DFT results

r2SCAN meta-GGA run on K₂NaHgF₆ in P2₁/c finished: volume = 16.1 Å³ per atom